Computed values

At the PBEsol ΔSCF on HSE06 geometries level, a Si atom (bonded to 4 Si at 2.36 to 2.38 Å; 5.6 Å from the defect's centre; 1.7 Å into the Si from the Si/SiO2 interface at the channel's upper face) at interstitial H (charge 0; spin moment 1 μB; 1.4 Å into the amorphous SiO2 from the Si/SiO2 interface at the channel's upper face) in a stack of HfO2/SiO2/Si(001) (remark: atoms' shifts narrowly missed their lab check; one small model of the interface; the frozen core made Si's shifts 12% too large in test molecules) shows an initial-state contribution to the Si 2p core-level shift relative to the same atom without the defect of -0.01 eV and a Si 2p chemical shift due to final-state effects, relative to the same atom in the defect-free system of 0.00 eV.

At the PBEsol ΔSCF on HSE06 geometries level, a Si atom (bonded to 3 O at 1.69 to 1.75 Å and 1 Hf at 2.69 Å; 1.4 Å from the defect's centre; 0.6 Å into the amorphous SiO2 from the interface) at an O vacancy (charge -1; spin moment 1 μB; 0.6 Å into the amorphous SiO2 from the interface) in a stack of monoclinic HfO2(001) on amorphous SiO2 (remark: atoms' shifts narrowly missed their lab check; one small model of the interface; the frozen core made Si's shifts 12% too large in test molecules) shows an initial-state term of the Si 2p XPS chemical shift, measured from the mean peak position within the amorphous SiO2 layer of the model without the defect of -1.41 eV and a final-state relaxation component of the silicon 2p photoemission shift from the average line inside the amorphous SiO2 before the defect is introduced of -1.19 eV.